Simulation summary

Q: What does DFT-r2SCAN give for In segregated at the Σ5 (310)[001] symmetric tilt grain boundary in fcc Ir (substituting for Ir 1.8 Å from the boundary plane, one solute atom per 0.94 nm²) (remark: this method missed its lab check)?
A: The segregation energy from a substitutional site in bulk Ir (negative if bound) is -0.25 eV.